- Au₂Ba₆PPt [R3, no. 146]: r²SCAN density of states at the Fermi level 0.92 per eV per atom
- CuF₇Sr₂ [C2/c, no. 15]: r²SCAN average Bader charge of Sr 1.73 e, average Bader charge of Cu 1.61 e, average Bader charge of F -0.72 e
- Bi₂Fe₂O₇ [Fd3̄m, no. 227]: r2SCAN+U lightness (L*) 62, CIELAB a* (+ red, − green) 0.00, color parameter b* -2, C*ab 2
- CsNa2CrO4 [I-42m]: r2SCAN+U Cs 5p electron count per atom (filled states) 5.9, occupied Cs 5p band center relative to the valence band maximum -8.66 eV, Cr 3d electron count per atom (filled states) 4.0, occupied Cr 3d band center relative to the valence band maximum -4.82 eV, O 2p electron count per atom (filled states) 5.0, occupied O 2p band center relative to the valence band maximum -3.78 eV
- HfK₂Sc₂Te₆ [C2/m, no. 12]: r2SCAN+rVV10 K 3p electron count per atom (filled states) 6.0, occupied K 3p band center relative to the valence band maximum -14.47 eV, Sc 3d electron count per atom (filled states) 1.7, Hf 5d electron count per atom (filled states) 2.7, Te 5s electron count per atom (filled states) 1.8, occupied Te 5s band center relative to the valence band maximum -10.80 eV
- C₁₆H₁₅ClN₂OS [P1̄, no. 2]: r2SCAN+rVV10 avg. Bader vol. (C) 9.8 Å^3, avg. Bader vol. (H) 6.1 Å^3, avg. Bader vol. (O) 17.3 Å^3, avg. Bader vol. (N) 13.0 Å^3, avg. Bader vol. (S) 32.2 Å^3, avg. Bader vol. (Cl) 29.5 Å^3
- C₁₀H₈ClN₃O₄ [P1̄, no. 2]: r2SCAN+rVV10 average Bader charge of C 0.52 e, average Bader charge of H 0.09 e, average Bader charge of O -0.85 e, average Bader charge of N -0.78 e, average Bader charge of Cl -0.15 e
- La₂Sn₃ [P1̄, no. 2]: r²SCAN Sn 5p electron count per atom (filled states) 2.6, mean energy of the filled tin 5p states measured from the Fermi level -2.17 eV